Task: estimate the harmonic transition-state theory on optB88-vdW//rev-vdW-DF2 result for *CH₃CHC(O)CHCCHC + *O → *CH₂CHC(O)CHCCHC + *OH on Ru(0001) (remark: the same calculation in rev-vdW-DF2 missed its lab check on barriers).
Answer: log10 of the forward rate constant in s⁻¹ (200 °C, per site at unit coverages) -1.0, log10 of the forward rate constant in s⁻¹ (300 °C, per site at unit coverages) 1.4, log10 of the forward rate constant in s⁻¹ (400 °C, per site at unit coverages) 3.2 and log10 of the backward rate constant in s⁻¹ (300 °C, per site at unit coverages) 3.7